DFT results

Within PBEsol, B1 Ga3 N2 P2 (P4̄m2) is found to have a B0 of 146 GPa.
Co1 F6 W1 (R3̄) was studied in PBEsol, where its B0 equals 17 GPa.
Within PBEsol, C2 Ti3 V1 (R3̄m) is found to have a B0 of 162 GPa.
Within PET-OMat-S (machine-learned potential), Ag1 Al5 (P3̄m1) is found to have a B0 of 76 GPa.
Within PBEsol, HfZr3Mo6Cr2 (R3m) is found to have a B0 of 202 GPa.
ordered MgS₀.₂₅Te₀.₇₅ (Amm2) was studied in PBEsol, where its B0 equals 40 GPa.
Within PBEsol, MgSn2Bi2 (Cmc21) is found to have a B0 of 24 GPa.
Within PBEsol, Ba1 I1 O6 Rb1 Sr1 (R3) is found to have a B0 of 47 GPa.
Al4 N3 P1 (P4̄3m) was studied in PET-MAD-S 1.6 (machine-learned potential), where its B0 equals 169 GPa.
Zr3Au6Fe2Co (C2/m) was studied in r2SCAN, where its B0 equals 175 GPa.
Within PBEsol, ordered CuGe₂Sb₀.₅As₂.₅ (Cm) is found to have a B0 of 68 GPa.
Within PBEsol, CaAuSi (Pmma) is found to have a B0 of 70 GPa.